Simulation summary

Task: estimate the r²SCAN result for cleavage through a sheet of Ag on Cu sites in the (111) plane of copper [No. 225] (1 Ag per 3 primitive in-plane unit cells (planar density 6.03 × 10¹⁴ cm⁻²), electrically neutral cell, fracture plane between layers initially 2.06 Å apart) (remark: this method missed its lab check).
Answer: change in the relaxed work of separation per Ag atom (its segregation energy from the crystal to the new surface, negative if it embrittles) -0.56 eV and relative change in the relaxed work of separation (from the pure crystal's) -17.1 %